Computed values

Ag2AlGaZr2 (#187) by DFT-r2SCAN (remark: doubtful: the cell and its end members may not have kept one structure) => alloy formation enthalpy from the P-6m2 parent compounds ZrAgAl and ZrAgGa 0.461 meV per atom